Calculated properties

crystal & space group & system & functional & remark & result \\
\hline
ordered In₀.₄Al₀.₆P₀.₈Sb₀.₂ & Cm & - & DFT (PBEsol) & doubtful & orientationally averaged effective hole mass (harmonic average) 0.241 m₀ \\
CuC₂N₃ & Pnma & at p = 12 GPa & r2SCAN meta-GGA & - & distance from C to its farthest first-shell neighbor 1.285 Å; (V − V0)/V0 -27.41 % \\
Fe₂Sc₇Te₂ & Imm2 & - & optPBE-vdW & - & DOS within ~0.4 eV of EF 0.933 states/eV per atom; spin polarisation near the Fermi level -2.29 %; highest spin moment of any atom 0.203 Bohr magnetons \\
MgCd₅Te₅S & Cm & - & BEEF-vdW & doubtful: it includes the strain energy of another functional's geometry & formation enthalpy -0.40 eV/atom \\
RuMoNb₂ & Fm3̄m & - & DFT-LDA & - & average volume per atom 15.5 A^3/atom \\
ordered PuSe₀.₂₅S₀.₇₅ & Pm3̄m & +1.6% isotropic strain within the (001) plane & r2SCAN meta-GGA & - & average volume per atom 23.9 A^3/atom \\
SnPt₇ & Fm3̄m & - & DFT (PBEsol) & - & DOS within ~0.2 eV of EF 1.104 states/eV per atom; Voigt–Reuss–Hill shear modulus 60.20 GPa; Young's modulus (Voigt–Reuss–Hill average) 167.6 GPa; c11 322.6 GPa; c12 225.2 GPa; c44 69.37 GPa \\
rock-salt MgS & Fm-3m & - & HSE06 hybrid DFT & - & calculated band-gap energy 3.77 eV \\
Hf₄N & Cmce & at p = 10 GPa & r2SCAN meta-GGA & - & distance from N to its farthest first-shell neighbor 2.198 Å; (V − V0)/V0 -6.086 % \\
Zn3Pb5Se4Te4 & Cm & - & AM05 & - & orientationally averaged effective hole mass (harmonic average) 0.495 m₀ \\
ordered Ba₀.₅Ca₀.₅Al₂Se₂Te₂ & C222 & - & N12 & - & formation enthalpy -0.91 eV/atom \\
Al₃Ga₄P₂As₅ & Imm2 & - & DFT-LDA & doubtful: it includes the strain energy of another functional's geometry & formation enthalpy -0.42 eV/atom \\
MgNa₂Br₂Cl₂ & I4/mmm & - & r2SCAN meta-GGA & - & average volume per atom 26.0 A^3/atom \\
Ba2Si3O8 & P21 & -0.75% biaxial strain in the (001) plane & DFT (PBEsol) & - & calculated minimum vertical band gap 4.625 eV \\
Sr2Cr3O3S2 & Pbam & - & DFT (PBEsol) & - & total magnetic moment per atom 1.19 Bohr magnetons per atom \\
Ga₂CdSiAs₄ & I4̄2m & - & r2SCAN meta-GGA & - & CBM effective mass 0.06 m₀ \\